Simulation summary

Q: What does r2SCAN ΔSCF give for a Zn atom (with a share of the trapped electrons; neighbours O at 1.92, 2.10 and 2.19 Å; nearest metal In at 2.68 Å; 1.73 Å from the defect) at an O vacancy (charge 0; the missing O was bonded to 1 In and 3 Zn; nearest metals In at 1.4 Å, Zn at 1.7 Å, Zn at 2.1 Å, Zn at 2.4 Å and Ga at 3.7 Å) in amorphous InGaZnO4 quenched at 270 K/ps (remark: not checked against measurements; a learned potential made the glass)?
A: The Zn 2p XPS binding energy shift vs. the mean over Zn atoms in the defect-free film is 0.67 eV.